First-principles data

When LuGe2 in Cmcm is calculated with TASK (remark: not checked against measurements), the ballistic-limit conductance per cross-sectional area, current crossing the (111) plane is 0.644 ×10¹⁵ S/m² and the orientation-averaged ballistic conductance per unit area is 0.587 ×10¹⁵ S/m². When a surface Ir atom (bonded to 9 Ir, and to Cl of the adsorbate; 0.1 Å above the adsorbate-free surface's top heavy atom; one of 2 alike) beside intact adsorbed ZrCl4 on pristine iridium (111) substrate (0.98 nm⁻² coverage) is calculated with RPBE ΔSCF on r2SCAN+rVV10 geometries (remark: its lab check passed, but had no case like this), the Ir 4f7/2 BE (vs. EF, one-point calibration to experiment) is 60.57 eV and the Ir 4f7/2 binding energy shift relative to the substrate peak is -0.24 eV. We ran ωB97M(2)//PBE0-D3(BJ) on the gas-phase reaction GeH2F2 → GeH2F + F and found that its BDE at 298 K is 541.0 kJ mol⁻¹. When a full inhibitor layer of butanethiol (bound by BuSH + OH* → C4H9S* + H2O) on amorphous MoO3 with 4.1 OH per nm² (a model of molybdenum's native oxide) (1.46 nm² cell, 4.1 molecules per nm²) is calculated with r2SCAN+rVV10 (remark: one patch of a glass that a learned potential made; the full layer is unfavourable at 200 °C and 100 Pa; this layer may not form), the HOMO level of the slab relative to vacuum is -5.72 eV and the E_CBM − E_vac of the slab is -4.53 eV. When a surface Hf atom (bonded to 6 O, and to N of the adsorbate; 1.7 Å below the adsorbate-free surface's top heavy atom; one of 2 alike) beside the adsorbed product of the step O-H* + Hf(NEt2)4 → O-Hf(NEt2)3* + HNEt2 on HfO2(-111) (monoclinic, hydroxylated, 2.3 terminal OH nm⁻² + 2.3 bridging OH nm⁻²) (0.76 nm⁻² coverage) is calculated with r2SCAN ΔSCF on r2SCAN+rVV10 geometries (remark: its lab check passed, but had no case like this; its calibration, in a metal, may not carry over; the product may have lower forms; less sure for a transition metal in a compound), the Hf 4f7/2 XPS peak position on a binding-energy scale zeroed at the adsorbate-free surface's vacuum level and calibrated with one measured line is 21.35 eV. We ran r2SCAN+SOC + Boltzmann transport with a constant relaxation time on LaIn3 in Pm-3m (r2SCAN-optimized geometry) (remark: the same calculation in r2SCAN missed its lab check on Hall coefficients for a constant mean free path; the mean Hall coefficient's sign depends on the scattering that is assumed) and found that its ordinary RH (295 K, B → 0) is -3.43 ×10⁻¹⁰ m³/C. We ran RPBE//rev-vdW-DF2 on the reaction Rh(CH2CHCHCH2)Cp(g) + 9/2 N2H4(g) → Rh(s) + 9 HCN(g) + 10 H2(g) (remark: this method missed its lab check, putting depositions too far uphill) and found that its ΔE_elec of reaction is 7.97 eV, its ΔG at 200 °C with each gas at 1 bar is -3.81 eV, its ΔG at 300 °C with each gas at 1 bar is -5.69 eV and its ΔG at 400 °C with each gas at 1 bar is -7.61 eV. We ran transition-state theory on ωB97M(2)//PBE0-D3(BJ) on the gas-phase reaction Sr(C5Me5)2 + NH3 → Sr(C5Me5)(NH2) + C5Me5H (remark: not checked against measurements; the saddle lies below the separated products; the barrier from the reactants' complex may be much higher) and found that its log10 of the rate per molecule in s⁻¹ at a co-reactant partial pressure of 100 Pa and 200 °C is -4.9, its log10 of the rate per molecule in s⁻¹ at a co-reactant partial pressure of 100 Pa and 300 °C is -3.6 and its log10 of the rate per molecule in s⁻¹ at a co-reactant partial pressure of 100 Pa and 400 °C is -2.7. When the gas-phase reaction InMe2(OiPr) + H2O → InMe(OH)(OiPr) + CH4 is calculated with ωB97M-V//PBE0-D3(BJ) (remark: not checked against measurements), the reaction enthalpy at 298 K is -52.6 kJ mol⁻¹, the ΔGr at 298 K and 1 bar is -47 kJ mol⁻¹, the ΔGr at 500 K and 1 bar is -44 kJ mol⁻¹ and the ΔGr at 700 K and 1 bar is -41 kJ mol⁻¹. We ran optB88-vdW//rev-vdW-DF2 on the reaction HCO* → CO* + H* on Mo/Si-terminated tetragonal MoSi2(110) (remark: the same calculation in rev-vdW-DF2 missed its lab check) and found that its intrinsic activation energy of the surface step, from the adsorbed reactant is 1.05 eV. When the reaction Mg* + 2 Cl* → Mg vacancy + MgCl2(g) at a top Mg atom (originally bonded to 5 Cl) on (10-14) MgCl2 surface (surface unit cell of 1.56 nm²) is calculated with r2SCAN+rVV10 (remark: not checked against measurements), the energy change on desorption of the etch product is 3.39 eV. We ran ωB97M-V//ωB97X-D3(BJ) on the dissociative (e,2e) reaction of gas-phase SiHF2Cl leading to neutral SiHFCl and the F⁺ ion (remark: not checked against measurements) and found that its thermodynamic energy threshold E_thr at 0 K is 24.27 eV. We ran optB88-vdW//rev-vdW-DF2 on the reaction Co(Cp)* → Co(cyclo[CCHCHCHCH])* + H* on Si-terminated CoSi2(111) (remark: the same calculation in rev-vdW-DF2 missed its lab check) and found that its intrinsic activation energy of the surface step, from the adsorbed reactant is 2.02 eV. When the reaction SiMe3(OMe) → C4H11OSi* + H* (by C-H scission, on the surface's metal atoms; SiMe3(OMe) = methoxytrimethylsilane) on TiN (100), bare (1.16 nm² surface unit cell) is calculated with optB88-vdW//r2SCAN+rVV10 (remark: r2SCAN+rVV10 missed its lab check on barriers), the activation energy from the adsorbed state is 1.56 eV and the apparent activation energy relative to the separated reactants is 0.57 eV. When the aqueous cleavage of the Si-C bond of Si(OH)3-CH2Cl (a cluster model of a low-k film, as made or after a plasma) by acid hydrolysis with H3O⁺ (reactants plus 3 explicit H2O, etchant conc. 1 M, direct non-adduct route) is calculated with DLPNO-CCSD(T)/CBS//B3LYP-D4 plus ωB97M-V/SMD solvation (remark: this method missed its lab check; probably too high, as the hydronium must stay beside the bond), the Gibbs energy of activation at 25 °C taken as the largest increase from the reactants or any preceding minimum is 206.8 kJ mol⁻¹ and the log10 of the Eyring rate constant per bond (s⁻¹) at 25 °C and 1 M etchant is -23.4. We ran PW6B95-D3(BJ)//ωB97X-D3(BJ) on the gas-phase reaction HfCpCl3 + SiH3OSiOSiH3 → Hf(SiCl(OSiH3)2)CpCl2 (second reactant: a molecular model of a twofold Si, which is a silylene; surface modeled: silica) (remark: not checked against measurements) and found that its enthalpy of reaction at 298 K is -64.8 kJ mol⁻¹. When decomposition of adsorbed OCHNCHC(O)O to adsorbed CHNCHO and adsorbed CO2 on the Cu(111) surface is calculated with RPBE//rev-vdW-DF2 (remark: not checked against measurements), the reaction energy at infinite separation of the adsorbed species is -0.19 eV. We ran optB88-vdW//rev-vdW-DF2 on CHCHCHC* dissociation to CCHCHC* + H* at the (110) surface of molybdenum (remark: the same calculation in rev-vdW-DF2 missed its lab check) and found that its intrinsic activation energy of the surface step, from the adsorbed reactant is 0.70 eV. We ran HSE06+rVV10 on r2SCAN+rVV10 geometries on single Pt atom on freestanding 1H-MoSe2 monolayer with an Se divacancy formed by removing the top and bottom Se atoms of one column (adsorption geometry, 79-atom sheet under periodic boundary conditions) and found that its ε_HOMO relative to E_vac on the atom's side is -5.73 eV and its LUMO level, with the atom-side vacuum level as zero is -4.10 eV. When the gas-phase dissociation ZnMe(CH2Ph)⁻ → ZnMe + CH2Ph⁻ is calculated with ωB97M-V//ωB97X-D3(BJ) (remark: not checked against measurements; the ion is at best metastable), the 0 K dissociation energy is 1.54 eV. We ran r2SCAN-D4//ωB97X-D3(BJ) on the gas-phase dissociative electron attachment e⁻ + InMe2(OSiMe3) → InMe2⁻ + OSiMe3 (remark: not checked against measurements) and found that its thermodynamic energy threshold E_thr at 0 K is 2.82 eV. When the gas-phase reaction HCl + Si(OSiH3)3 → H + SiCl(OSiH3)3 (second reactant: a molecular model of an E′ centre, which is a threefold Si with an unpaired electron; surface modeled: silica) is calculated with ωB97X-D3(BJ), the entropy of reaction at 298 K and 1 bar is -48.6 J/(mol K) and the ZPE contribution to the enthalpy of reaction is -10.0 kJ mol⁻¹. We ran LAK on r2SCAN geometries on an O atom (bonded to 3 In and 1 Zn at 2.13 to 2.21 Å) in indium zinc oxide (amorphous, 1 In per 2 Zn) (defect-free, melt-quenched sample 1) (remark: such values missed their lab check; a learned potential made the glass) and found that its nuclear quadrupole coupling constant C_Q of ¹⁷O is 2.10 MHz. We ran PBE0-D3(BJ)//ωB97X-D3(BJ) on the gas-phase dissociative electron attachment e⁻ + Si(CH2SiMe3)F3 → SiF3 + CH2SiMe3⁻ (remark: not checked against measurements) and found that its thermodynamic energy threshold E_thr at 0 K is 3.56 eV.